Calculated properties

| crystal | space group | case | functional | remark | result |
|---|---|---|---|---|---|
| AuCuSn2 | R-3 | - | GGA-PBEsol | - | compression modulus 92 GPa |
| ordered AlAs0.2Sb0.8 | Imm2 | neutral interstitial O atom, 50-atom supercell, referenced to the pure elements | GGA-PBEsol | - | ΔEf -1.87 eV |
| Zr4PdAu (110) | P4/mmm | 4.7 Å slab | HSE | - | theoretical bandgap 0.00 eV |
| CaRuIrSi2 | I-4m2 | neutral Ir-site vacancy, 25-atom host supercell | r²SCAN | - | DOS near EF (about ±0.4 eV) 0.463 states/eV per atom |
| In6NP3As2 | Cm | neutral N on the P site (site 2 of 3), 36-atom supercell, referenced to the pure elements | vdW-DF2 | doubtful: it includes the strain energy of another functional's geometry | ΔEf 0.51 eV |
| Ta4Cr3C7 | R3 | - | GGA-PBEsol | - | ΔEf -0.30 eV atom⁻¹ |
| LiHfPtAl | F-43m | Cd substituting for Al, 1 in 8 | LDA | doubtful: it includes the strain energy of another functional's geometry | substitution energy E_sub 1.40 eV |
| BaPt | P63/mmc | Al dopant on a Pt site, doped with 25% aluminum | revPBE0 | doubtful: the moment doesn't fit the electron count, so bands are partly filled on this k-mesh | theoretical energy gap between occupied and unoccupied states 0.000 eV; net spin magnetization integrated over the cell 0.778 μ_B; highest spin moment of any atom 0.102 μ_B |
| BaAu2GaAl | P4/nmm | (100) surface, 6.9 Å film | HISS | doubtful | DOS near EF (about ±0.2 eV) 0.474 states/eV per atom |
| Ta3Ag | Pm-3n | - | BEEF-vdW | doubtful: it includes the strain energy of another functional's geometry | ΔEf 0.32 eV atom⁻¹ |
| Sn5Ge7 | P-4m2 | Ga substituting for Ge (site 4 of 4), 1 in 14 | r2SCAN+SOC | doubtful: it includes the strain energy of another functional's geometry | substitution energy E_sub -0.04 eV |
| Hf2ZrTi3In2 | Fmmm | - | PET-OMat-S (machine-learned potential) | - | vt (polycrystal) 2.237 km/s; Debye characteristic temperature from elastic data 273.7 K |
| PbCdOCl2 (001) | P21/c | 8.9 Å slab | r²SCAN | - | specific surface energy 0.54 J/m2 |
| BeZn3Te4 | P3m1 | Al dopant on a Be site, 1/4 substitution | GGA-PBEsol | doubtful: the moment doesn't fit the electron count, so bands are partly filled on this k-mesh | net spin magnetization integrated over the cell 0.666 μ_B; highest spin moment of any atom 0.077 μ_B |
| SrAu2AgGe | - | (010) film, about 9 Å thick ({100} on the underlying tetragonal axes) | GGA-PBEsol | - | lattice parameter a 4.399 Å; lattice parameter b 10.90 Å; mean nearest-neighbor separation 2.680 Å; vertical distance between the top and bottom atoms 7.682 Å |
| Nb2W3Mo6 (110) | C2/m | 8.8 Å slab | r²SCAN | - | specific surface energy 3.17 J/m2 |
| Y5AgIn4 | P4/mmm | - | WC+SOC | - | DOS near EF (about ±0.2 eV) 0.738 states/eV per atom |
| CrZrTaC3 (010) | Imm2 | 8.9 Å slab | HSEsol | doubtful: it includes the strain energy of another functional's geometry | specific surface energy 1.83 J/m2 |
| Pt11Al5 | P2/m | - | MS0 | - | DOS near EF (about ±0.4 eV) 0.326 states/eV per atom |
| MgC2 (magnesium dicarbide) | P42/mnm | Ta dopant on a Mg site, 1/16 substitution | GGA-PBEsol | - | substitution energy E_sub 1.17 eV |
| MgCd2Sn3O6 | P1 | Ga dopant on a Cd site (site 1 of 2), 1/4 substitution | PBEsol+D3(BJ) | doubtful: it includes the strain energy of another functional's geometry | substitution energy E_sub 0.06 eV |
| In4AsSb3 | P3m1 | neutral In-on-Sb antisite (site 1 of 3), 32-atom cell | LDA | - | DOS near EF (about ±0.4 eV) 0.185 states/eV per atom |
| Y2Cu2GeSn | P3m1 | - | AM05 | doubtful | DOS near EF (about ±0.4 eV) 0.221 states/eV per atom |
| MnBiVO5 | P1 | Ti substituting for V, 1 in 4 | r²SCAN | - | net spin magnetization integrated over the cell 1 μ_B; highest spin moment of any atom 4.244 μ_B |